Computed values

| Compound | Space group | Case | Theory | Remark | Result |
|---|---|---|---|---|---|
| B$_{2}$S$_{6}$Sr$_{3}$ | No. 15 | substitutional silicon impurity at the boron site (SiB) | DD-RSH-CAM | - | transition level above valence band (+1/0) 2.39 eV; transition level below conduction band (+1/0) 1.84 eV; transition level above valence band (0/-1) 2.79 eV; transition level below conduction band (0/-1) 1.43 eV |
| BaMgTe$_{2}$ | No. 62 | substitutional lanthanum impurity at the barium site (LaBa) | r²SCAN+rVV10 with HSE06 band edges | - | transition level above valence band (+1/0) 1.93 eV; transition level below conduction band (+1/0) 0.02 eV |
| monoclinic HfO$_{2}$ | No. 14 | magnesium–scandium defect pair (MgHf–ScHf) | DFT-HSE06 | the host may rearrange around Mg_Hf–Sc_Hf(+2); the host may rearrange around Mg_Hf–Sc_Hf(+1) | transition level above valence band (+2/+1) 0.37 eV; transition level below conduction band (+2/+1) 5.32 eV |
| F$_{5}$LiTi | No. 15 | substitutional oxygen impurity at the fluorine site (OF), site 4e at 0 0.93 0.25 | r²SCAN with HSE06 band edges | further charges may be stable | transition level above valence band (+2/+1) 0.99 eV; transition level below conduction band (+2/+1) 5.38 eV; transition level above valence band (+1/0) 1.74 eV; transition level below conduction band (+1/0) 4.63 eV; transition level above valence band (0/-1) 2.65 eV; transition level below conduction band (0/-1) 3.72 eV |